Calculated properties

formula	case	theory	remark	d<sub>min</sub>(Cl_ads–Ta_surf) [Å]	d<sub>max</sub>(Cl–Ta) to the surface [Å]	height above the topmost non-hydrogen atom of the adsorbate-free surface [Å]
bare (110)-oriented tantalum surface	Cl atom (bonded to 3 Ta of the surface; one of 2 alike) of reacted SiHCl3 (split into ClSi (on Ta), H (on Ta) and 2 × Cl (on Ta)), adsorbed at an areal density of 0.81/nm²	r2SCAN+rVV10	other products may be lower	2.52	2.64	1.9